{"compound": "trigonal LaNa", "space_group": "P-3m1", "method": "DFT (r2SCAN)", "density [g/cm³]": 3.56, "cohesive energy [eV/atom]": 2.47}
{"compound": "cubic AgPdY2", "space_group": "Fm-3m", "method": "DFT (r2SCAN)", "density [g/cm³]": 7.22, "energy above competing phases [meV/atom]": 31, "cohesive energy [eV/atom]": 4.39, "states at Fermi level [per eV per atom]": 0.70}
{"compound": "alpha-manganese arsenide", "space_group": "P63/mmc", "lab value": "density = 6.17 g/cm³ (powder, 293 K)", "method": "DFT (r2SCAN)", "density [g/cm³]": 6.21, "energy above competing phases [meV/atom]": -72, "cohesive energy [eV/atom]": 3.50, "states at Fermi level [per eV per atom]": 0.40}
{"compound": "rhombohedral Cu6RbSb2", "space_group": "R-3m", "method": "DFT (r2SCAN)", "density [g/cm³]": 6.13, "energy above competing phases [meV/atom]": 98, "cohesive energy [eV/atom]": 3.29, "states at Fermi level [per eV per atom]": 0.21}
{"compound": "Zr2Rh2Pb", "space_group": "P4/mbm", "method": "DFT-PBEsol", "density [g/cm³]": 10.59, "states at Fermi level [per eV per atom]": 0.40}
{"compound": "tetragonal neodymium chromate(V)", "space_group": "I41/amd", "method": "DFT-PBEsol", "density [g/cm³]": 5.09, "states at Fermi level [per eV per atom]": 0.82}
{"compound": "Cs2CaH4", "space_group": "I4/mmm", "method": "DFT (r2SCAN)", "density [g/cm³]": 3.15, "energy above competing phases [meV/atom]": -5, "cohesive energy [eV/atom]": 2.28}
{"compound": "hexagonal GaFrF4", "space_group": "P-62m", "method": "DFT (r2SCAN)", "density [g/cm³]": 5.75, "energy above competing phases [meV/atom]": -24}
{"compound": "spinel Y2CdSe4", "space_group": "Fd-3m", "method": "r2SCAN+rVV10", "density [g/cm³]": 5.05, "energy above competing phases [meV/atom]": 3, "cohesive energy [eV/atom]": 4.74}
{"compound": "hexagonal Ga2La", "space_group": "P6/mmm", "method": "DFT (r2SCAN)", "density [g/cm³]": 6.44, "energy above competing phases [meV/atom]": -73, "cohesive energy [eV/atom]": 4.02, "states at Fermi level [per eV per atom]": 0.45}
{"compound": "kagome metal Bi5Ti3Cs", "method": "r2SCAN+rVV10", "density [g/cm³]": 8.06, "cohesive energy [eV/atom]": 3.53, "states at Fermi level [per eV per atom]": 0.514}
{"compound": "tetragonal Ga4Cr2Hf", "space_group": "I4/mmm", "method": "DFT (r2SCAN)", "density [g/cm³]": 8.55, "energy above competing phases [meV/atom]": 61, "cohesive energy [eV/atom]": 3.75, "states at Fermi level [per eV per atom]": 0.24}
{"compound": "orthorhombic Ru2ThB2", "space_group": "Fddd", "method": "DFT (r2SCAN)", "density [g/cm³]": 10.18, "energy above competing phases [meV/atom]": -54, "cohesive energy [eV/atom]": 6.81, "states at Fermi level [per eV per atom]": 0.28}
{"compound": "YNiSiH", "space_group": "P4/nmm", "method": "DFT (r2SCAN)", "density [g/cm³]": 5.36, "cohesive energy [eV/atom]": 4.76, "states at Fermi level [per eV per atom]": 0.427}
{"compound": "orthorhombic germanium monoselenide", "space_group": "Pmn21", "lab value": "GeSe (orthorhombic, Pnma): density = 5.6 g/cm³ (298 K)", "method": "r2SCAN+D4", "density [g/cm³]": 5.29, "energy above competing phases [meV/atom]": 46}
{"compound": "trigonal ThZnTeO6", "space_group": "P312", "method": "r2SCAN+rVV10", "density [g/cm³]": 7.36, "energy above competing phases [meV/atom]": -8, "cohesive energy [eV/atom]": 5.38}